compound, space group, system, theory, thickness for OD 3 at 193 nm [nm], "n (film, λ = 193 nm)", film k at 193 nm
tetragonal BiVNb2, P4_2/mmc, gap: HSE06, "r2SCAN, with independent particles", 46, 1.83, 2.33